DFT results

According to DFT-PBEsol, Nb$_3$Mo$_2$Rh in P4/mmm has a (ρλ)_ab of 11.22 10⁻¹⁶ Ω m², a (ρλ)_c of 18.27 10⁻¹⁶ Ω m², a VRH Poisson's ratio of 0.355, a longitudinal acoustic velocity (polycrystalline average) of 5.809 km s⁻¹, a transverse elastic wave velocity in the polycrystal of 2.752 km s⁻¹ and a Debye temperature from elastic constants of 365.0 K.